copper zinc silicon sulfide (Cu₂ZnSiS₄) (Pmn2₁, #31) was studied in HSE12s, where its computed widest band gap in the vicinity of the Fermi level equals 2.904 eV and its computed occupied-unoccupied gap equals 2.904 eV. When it is measured, the band gap is 3.04 eV (orthorhombic, wurtzite-derived).
Within PBEsol, the (101̄0) facet of diniobium carbide (Nb₂C) (P3̄m1, #164) (t_film = 10.8 Å) is found to have a mean distance to the closest neighbouring atom of 2.145 Å, a z_max − z_min of the slab's atomic positions of 9.382 Å and a minimum atomic pair distance r_min of 2.088 Å.
Within PBEsol, GaIn₃NAs₃ (P1, #1) is found to have a density of states within about 0.4 eV of the Fermi energy of 0.117 states/eV per atom.
An isolated sheet of In₄S₂Se₃Te (Pm, #6) (2 layers thick) was studied in r2SCAN+D4, where its cleavage energy equals 0.2 J/m².
intermetallic YRuIn₃ (Pm3̄m, #221) was studied in SG4, where its density of states within about 0.4 eV of the Fermi energy equals 0.454 states/eV per atom.
Sc4Mn4SiGe3 (Pm) was studied in HSE06 (remark: not the ground state), where its computed band gap E_g equals 0.0 eV.
A gallium-for-titanium substitution in a sheet of TiHfSSe₃ (on 1 of 6 sublattice sites) was studied in optPBE-vdW, where its computed widest band gap in the vicinity of the Fermi level equals 0.340 eV and its computed occupied-unoccupied gap equals 0.000 eV.
Within MS-PBEl, titanium rhodium phosphide (TiRhP) (P6̄2m, #189) (remark: doubtful: it includes the strain energy of another functional's geometry) is found to have a ΔE_f of -1.1 eV per atom.
An antimony-for-silicon substitution (site 1 of 3) in calcium metasilicate-walstromite (on 1 of 6 sublattice sites) was studied in WC (remark: doubtful: it includes the strain energy of another functional's geometry), where its substitution energy E_sub equals 7.1 eV.
Within HSE06, a silicon-for-phosphorus substitution in Al₈PAs₆Sb (Pmm2, #25) (on 1 of 4 sublattice sites) (remark: doubtful) is found to have a substitution energy E_sub of 2.6 eV.
A neutral vacancy on the selenium sublattice (site 1 of 5) in Ga₄In₄S₃Se₅ (P3m1, #156) (vs. pure elements, 48 atoms/cell) was studied in r2SCAN+D3(BJ), where its ΔE_f equals 2.0 eV.
A neutral vacancy on the silicon sublattice (4-fold site) in lanthanum iridium copper silicide (La₂Ir₄CuSi₃) (P4̄m2, #115) (30-atom supercell) was studied in PBEsol, where its density of states within about 0.4 eV of the Fermi energy equals 0.423 states/eV per atom.
Zr substituting for Bi in MgBi2O6 (P42/mnm) (1 in 8) was studied in r²SCAN, where its substitution energy E_sub equals -6.3 eV.
Within vdW-DF-cx, the (101̄0) facet of AlGa₅N₃As₃ (P31m, #157) (t_film = 16.0 Å) is found to have a density of states within about 0.2 eV of the Fermi energy of 0.048 states/eV per atom.
Sn₄PSe₃ (I4/mmm, #139) was studied in PET-MAD-S 1.6 (machine-learned potential), where its arithmetic mean of the Voigt and Reuss shear moduli equals 28.20 GPa, its isotropic Young's modulus in the Voigt–Reuss–Hill (VRH) scheme equals 72.64 GPa, its C11 equals 125.3 GPa, its C12 equals 27.31 GPa, its C13 equals 24.23 GPa and its C33 equals 112.7 GPa.
Within r²SCAN, a (010) film of CaPtGa2 (about 10 Å thick, with Ba for the outermost Ca) is found to have an E_vac − E_F of 1.6 eV.
A neutral oxygen interstitial in AlIn₅PSb₅ (P1, #1) (vs. pure elements, 36 atoms/cell) was studied in MS-B86bl (remark: doubtful: it includes the strain energy of another functional's geometry), where its ΔE_f equals -2.0 eV.
Within r²SCAN, a neutral vacancy on the titanium sublattice (site 4 of 5) in intermetallic Ti₅Al₁₁ (P4mm, #99) (32-atom supercell) is found to have an average outward displacement of the defect's nearest neighbors of -0.021 Å and a largest displacement of a host atom of 0.055 Å.
An aluminum-for-germanium substitution in a sheet of SnGeTe₃ (on 1 of 6 sublattice sites) was studied in PBEsol, where its E_vac − E_F equals 4.8 eV.
Within r2SCAN+D3(BJ), an isolated sheet of GeSeTe (P3m1, #156) (3 layers thick) is found to have a mean distance to the closest neighbouring atom of 2.652 Å, a separation of the outermost nuclei along the surface normal of 16.41 Å and a mean interlayer spacing ⟨d⟩ of 6.569 Å.
A neutral nitrogen interstitial in Y₈Ge₃SbTe₄ (R3̄m, #166) (32-atom supercell) was studied in rev-vdW-DF2, where its density of states within about 0.4 eV of the Fermi energy equals 0.200 states/eV per atom.
Within SOGGA, SnSb₃Te₆ (Cm, #8) is found to have a density of states within about 0.2 eV of the Fermi energy of 0.357 states/eV per atom.
Within r²SCAN, LaRhGe (C2/m) is found to have a length of lattice vector a of 11.52 Å, a unit cell dimension b of 4.431 Å, a unit-cell parameter c of 5.366 Å, a ρ of 7.803 g/cc, a mean distance to the closest neighbouring atom of 2.570 Å and a ∠(a, c) of the conventional cell of 102.2 °.
The (101̄0) facet of intermetallic Au₅Ag (P6̄2m, #189) (t_film = 4.3 Å) was studied in PBEsol, where its surface energy γ equals 1.3 J/m².
The (101) surface of SrCu4Sn2 (I4/mcm) (5.6 Å film) was studied in r²SCAN, where its mean distance to the closest neighbouring atom equals 2.560 Å, its z_max − z_min of the slab's atomic positions equals 4.311 Å and its minimum atomic pair distance r_min equals 2.386 Å.
The (100) facet of intermetallic HfPt₇ (I4/mmm, #139) (t_film = 9.9 Å) was studied in r²SCAN, where its E_vac − E_F equals 5.2 eV.
Within PBEsol, Ti3Co4Ag (C2/m) is found to have a V/N of 13 Å3/atom.
A silver-for-copper substitution (next to 4 Cu, 4 Mg and 4 Pd) in intermetallic Mg₂Pd₃Cu₃ (Pmmm, #47) (on 1 of 12 sublattice sites) was studied in r2SCAN+SOC, where its density of states within about 0.4 eV of the Fermi energy equals 0.234 states/eV per atom.
barium niobium oxide (BaNb₄O₆) (P4/mmm, #123) was studied in r²SCAN, where its length of lattice vector a equals 4.193 Å and its unit-cell parameter c equals 8.211 Å. In the lab, it shows a = 4.182, c = 8.213 Å (X-ray diffraction).
Within PBEsol, MnSr₂TeO₆ (I4/m, #87) (remark: not the ground state) is found to have a lowest optical phonon frequency at Γ (imaginary shown as negative) of -44.37 cm-1.
The (101) facet of intermetallic YV₂Al₄ (I4/mmm, #139) (t_film = 12.3 Å) was studied in PBEsol+DMFT, where its max. long-lived d moment (PM state) equals 1.374 μB, its highest instantaneous on-site magnetic moment of the d electrons equals 2.327 μB and its ratio of the quasiparticle effective mass to the band mass equals 1.755.
Within r2SCAN+D3(BJ)-ATM, a neutral vacancy on the zinc sublattice (site 2 of 4) in magnesium zinc oxide (MgZn₇O₈) (C2, #5) (32-atom supercell) is found to have a computed widest band gap in the vicinity of the Fermi level of 1.579 eV and a computed occupied-unoccupied gap of 0.000 eV.